TaMn2B4 in Immm; hybrid DFT (HSE06); net magnetic moment: 0.7 μB per atom
Mn₆V₅Ge in Cmmm, No. 65, (010) face, 6.0 Å film; DFT (r2SCAN) (remark: doubtful); net magnetic moment: 0.5 μB per atom
AlRuCrHf in F-43m, No. 216, (110) face, 19.8 Å film; DFT (PBEsol); net magnetic moment: 0.8 μB per atom
CuCo in R-3m, No. 166, (10-11) face, 6.4 Å film; DFT (r2SCAN); net magnetic moment: 0.9 μB per atom
CoFeTaTi in F-43m, No. 216, (110) face, 8.4 Å film; DFT (PBEsol); net magnetic moment: 0.1 μB per atom
Al₄RhIr, (010) surface slab, about 7 Å thick (on the ordered crystal's own axes), with Ni for the outermost Al; DFT (LDA); net magnetic moment: 0.1 μB per atom
Mn3Co5 in Pmm2; rev-vdW-DF2 (remark: doubtful); net magnetic moment: 0.5 μB per atom
NbVO₄ in C2/m, No. 12, (001) face, 6.2 Å film; AM05; net magnetic moment: 0.3 μB per atom
PtCo₅Rh₂Ru₂ in C2/m, No. 12; DFT (PBEsol); net magnetic moment: 0.8 μB per atom
Fe3Ni in R-3m, (0001) surface, 5.7 Å film; r2SCAN+rVV10; net magnetic moment: 2.4 μB per atom
Ga₈CuZn₇Eu₄ in I-42m, No. 121; HISS (remark: not the ground state); net magnetic moment: 1.4 μB per atom
VSnS4 in C2/m, sheet, 1 layer; DFT (LDA); net magnetic moment: 0.1 μB per atom